Computed values

Formula  Case  Method  Remark  Result
loss of one H atom from adsorbed CH3OH to the Ru(0001) surface, leaving CH3O* and H*, at a C2H5 precoverage of 5.9 per nm²  simulation cell of 1.02 nm² in the surface plane  harmonic transition-state theory on RPBE//rev-vdW-DF2  -  log10 of the reverse rate coefficient in s⁻¹ per surface site at 300 °C, for unit coverages of the reacting species 5.2; base-10 logarithm of the reaction probability per incident gas molecule at 300 °C, if not blocked by the layer -16.9
the reaction Al(hfac)(CH3)2* → Al(hfac)(CH3)* + CH3* on Rh(111)  hfac: hexafluoroacetylacetonate  harmonic transition-state theory on RPBE//rev-vdW-DF2  -  log10 of the reverse rate coefficient in s⁻¹ per surface site at 300 °C, for unit coverages of the reacting species 8.2; log10 of the reaction probability per gas-surface collision at 300 °C -10.6
the reaction O2* → 2 O* on Ir(211) precovered with 1.6 acac per nm²  1.82 nm² cell, acac: acetylacetonate  harmonic transition-state theory on rev-vdW-DF2  this method missed its lab check on clean surfaces' barriers; the layer has a lower arrangement that the search missed; the search may have missed a lower arrangement of the layer; no saddle was found on the path; may be too fast, as any rise to the separated fragments isn't counted  log10 of the reverse rate coefficient in s⁻¹ per surface site at 300 °C, for unit coverages of the reacting species -9.8
the reaction N2O* → NO* + N* on Mo(110) precovered with 10.7 CO per nm²  1.12 nm² cell  harmonic transition-state theory on r²SCAN+rVV10//rev-vdW-DF2  the same calculation in rev-vdW-DF2 missed its lab check on clean surfaces' barriers; the barrier may be too high, as the path starts above the reactants' lowest state  log10 of the reverse rate coefficient in s⁻¹ per surface site at 300 °C, for unit coverages of the reacting species -8.1